WC-type zirconium monotelluride (partner: sapphire(0001), face: (1 0 0)) was studied in a learned potential, on a structure that it relaxed and DFT didn't, where its work of adhesion to the (0001) sapphire surface by machine-learned force field (MLFF-optimised structure, not DFT-optimised) equals 1.77 J/m2. Ta2YN4 (Cmcm) (partner: sapphire(0001), face: (0 1 0)) was studied in a learned potential, on a structure that it relaxed and DFT didn't, where its work of adhesion to the (0001) sapphire surface by machine-learned force field (MLFF-optimised structure, not DFT-optimised) equals 1.38 J/m2.